DFT results

When Al1 Co1 In1 Mn1 in Imma is calculated with LDA (remark: doubtful: it includes the strain energy of another functional's geometry), the ΔE$_{mix}$ vs. P4/mmm MnCoAl$_{2}$ and P4/mmm MnCoIn$_{2}$ is 108.4 meV per atom.